When fluorinated ZrO₂(1̄11) (monoclinic, rearranged, with F) + 1.5 adsorbed HF per nm² (simulation cell with a 1.33 nm² cross-section parallel to the surface) is calculated with rev-vdW-DF2//r²SCAN+rVV10, the change in the vacuum level from the unmodified surface, with potentials aligned deep in the slab is -0.05 eV.